S2Sc3Se(001) in Immm (d_slab = 5.6 Å) was studied in r²SCAN+SOC, where its surface energy equals 1.25 J/m². BiO12Y6 in R-3 was studied in AM05 (remark: doubtful: a reported test of magnetic order or of stability may not show what is said of it), where its density of states within about 0.4 eV of the Fermi level equals 0.591 states/eV per atom.